DFT results

| formula | system | functional | remark | result |
|---|---|---|---|---|
| one HF molecule on free-standing graphene with a trivacancy | dissociated and chemisorbed | r2SCAN+rVV10 | bonds of the sheet break open; one such state, which may not be the lowest | distance dCM along the surface normal from the sheet's mid-plane to the centre of mass 0.71 Å; lateral COM distance from the defect centre 0.33 Å; Bader charge of the molecule's atoms together -0.55 e; minimum H(molecule)–C(membrane) separation 1.08 Å; minimum F(molecule)–C(membrane) separation 1.35 Å; F-H distance between the molecule's formerly bonded atoms 2.074 Å |
| H2 (one molecule) on pristine free-standing single-layer 1H-MoS2 | physisorbed | r2SCAN+rVV10 | - | distance dCM along the surface normal from the sheet's mid-plane to the centre of mass 4.67 Å; acute inclination of the molecular axis to the sheet normal 87 °; q_Bader(molecule) 0.00 e; minimum H(molecule)–S(membrane) separation 3.40 Å; d(H–H) in the molecule 0.743 Å; max. atomic displacement (sheet) 0.00 Å |